Al [Fm-3m], cleavage fracture on a (111) plane decorated with W_Al substitutional defects, Γ_W = 3.63 nm⁻² (1 per 4 primitive 2D cells), cell charge q = 0, cleaved between atomic planes spaced by 2.30 Å; PBEsol on rescaled r²SCAN geometries (remark: not checked against measurements); W_sep(with W) − W_sep(pure) per W atom for rigid cleavage 0.92 eV; rigid-block cohesive strength estimated at the separation of maximum traction in r2SCAN 16.0 GPa; relative change in cohesive strength vs. the pure crystal (estimated at the r2SCAN peak-stress separation) 32.0 %
Cu [Fm-3m], cleavage fracture on a (111) plane decorated with W_Cu substitutional defects, Γ_W = 4.52 nm⁻² (1 per 4 primitive 2D cells), cell charge q = 0, cleaved between atomic planes spaced by 2.06 Å; r²SCAN+rVV10 on r²SCAN geometries (remark: not checked against measurements); W_sep(with W) − W_sep(pure) per W atom for rigid cleavage 0.38 eV; rigid-block cohesive strength estimated at the separation of maximum traction in r2SCAN 26.4 GPa; relative change in cohesive strength vs. the pure crystal (estimated at the r2SCAN peak-stress separation) 9.7 %